Simulation summary

1. H/Mo(110) at a coverage of 10.7 atoms/nm², recoil ejection of MoH from the surface, whole MoH group kicked away from the surface along its normal, ligands shared with neighbours included, 10 Mo-Mo, 2 Mo-H and 2 H-Mo surface bonds, Mo 1.06 Å below the topmost atom, 0.84 nm² slab cell at 0 K, single trajectory, 8.915 eV recoil: r²SCAN molecular dynamics ΔE_pot(t = 132.98 fs) 7.52 eV, ΔE_pot(t = 170.59 fs) 7.75 eV, ΔE_pot(t = 207.7 fs) 7.84 eV